Simulation summary

Task: estimate the PBEsol on HSE06 geometries result for nitrogen at the oxygen position adjacent to chlorine at the oxygen position in monoclinic ZrO2 (space group P21/c) (charge +3, spin 1/2, on the O site with 3 Zr at a mean 2.09 Å and the O site with 3 Zr at a mean 2.09 Å, about C1 symmetry, nucleus: Zr with 7 O at 2.07 to 2.29 Å, 3.02 Å from the atom with the most spin) (remark: the isotropic part is numerically unsure by about 3 MHz; the isotropic part lacks core polarization).
Answer: isotropic ⁹¹Zr HFCC -14.0 MHz